| formula | symmetry | system | theory | remark | result | measured |
|---|---|---|---|---|---|---|
| freestanding Hf0.5Zr0.5O2 membrane with (001) faces and 6 cation layers, derived from the antipolar orthorhombic Pbca polymorph | - | indexed on a 10.0 × 5.2 × 5.1 Å cell, Hf and Zr in alternate planes, at +3% biaxial strain, bare | r²SCAN on r²SCAN+rVV10 geometries | not checked against measurements; it may have no barrier to the lower form; only metastable | surface energy (mean of both faces, relative to the equally strained crystal) 1.7 J/m²; energy relative to the bulk monoclinic (P21/c) phase without strain 598.1 meV per cation; magnitude of the difference between its faces' vacuum levels 0.16 eV | - |
| Ni | Fm-3m | (557) surface, unreconstructed, vicinal to (111) | RPBE on rescaled PBEsol geometries | not checked against measurements | surface energy 1.8 J/m² | Ni (Fm-3m): mean surface energy 1.81 J/m² (at the melting point) |
| a free-standing (-101) film of 8 cation layers cut from monoclinic (P21/c) HfO2 | - | with 3 NH3 taken up on each face per 35 Å² cell | PBEsol on r²SCAN+rVV10 geometries | not checked against measurements | surface energy (mean of both faces, relative to the crystal and free NH3 at 0 K) 0.2 J/m²; energy relative to the bulk monoclinic (P21/c) phase and free NH3 at 0 K 49.7 meV per cation | - |
| freestanding (010)-oriented ZrO2 thin film 6 cation layers thick, cut from the ferroelectric orthorhombic Pca2_1 phase | - | polar axis c, at -3% biaxial strain, bare | LDA on r²SCAN+rVV10 geometries | not checked against measurements; it may have no barrier to the lower form; only metastable | surface energy (mean of both faces, relative to the equally strained crystal) 2.2 J/m²; energy relative to the bulk monoclinic (P21/c) phase without strain 632.6 meV per cation; magnitude of the difference between its faces' vacuum levels 0.03 eV | - |